Formula & Case & Functional & Distance from C to O (the nearest O) [Å] & Stretching force constant between C and O (the nearest O) [eV/Å²] & Distance from C to Al (the nearest Al) [Å] & Stretching force constant between C and Al (the nearest Al) [eV/Å²] & Distance from C to Al (the 2nd to 3rd nearest Al) [Å] & Stretching force constant between C and Al (the 2nd to 3rd nearest Al) [eV/Å²] \\
\hline
corundum (alumina) & C interstitial (C_i), defect charge of -2 & r²SCAN & 1.52 & 18.9 & 1.87 & 16.3 & 1.96 & 9.5 \\